Computed values

With r²SCAN, we obtain for CoW5C6 in #189 a total magnetic moment per atom of 0.00 μB/atom.
Calculations on Al2ZnSrGe in #107 with r²SCAN yield a total magnetic moment per atom of 0.00 μB/atom.
With r²SCAN, we obtain for MnTeO4 in #8 a total magnetic moment per atom of 0.74 μB/atom.
Calculations on FeAuC2O6 in #2 with r²SCAN yield a total magnetic moment per atom of 0.00 μB/atom.
Calculations on ReIrGa6 in Pmn21 with r²SCAN yield a total magnetic moment per atom of 0.00 μB/atom.
With r2SCAN+U, we obtain for CrFeSiO5 in #15 a total magnetic moment per atom of 0.25 μB/atom.
With GGA-PBE, we obtain for calcite-type TiBO3 in R-3c a total magnetic moment per atom of 0.20 μB/atom.
Calculations on PbSrSe2 in #166 with r2SCANh yield a total magnetic moment per atom of 0.00 μB/atom.
Calculations on Nb4SiTe4 in #72 with r2SCAN+rVV10 yield a total magnetic moment per atom of 0.00 μB/atom.
With r2SCAN+U, we obtain for CrSO4F in #15 a total magnetic moment per atom of 0.00 μB/atom.
With DFT-LDA, we obtain for perovskite LuGaO3 in Pnma a total magnetic moment per atom of 0.00 μB/atom.
Calculations on Ca4SbPO in #107 with r2SCAN+rVV10 yield a total magnetic moment per atom of 0.00 μB/atom.
With r²SCAN, we obtain for PbLu in #221 a total magnetic moment per atom of 0.00 μB/atom.
Calculations on LuMgV2O6 in P1 with r2SCAN+U yield a total magnetic moment per atom of 0.30 μB/atom.
Calculations on YNiC in P42/mmc with r²SCAN yield a total magnetic moment per atom of 0.00 μB/atom.
With r²SCAN, we obtain for Bi2Ca2Ba in #164 a total magnetic moment per atom of 0.00 μB/atom.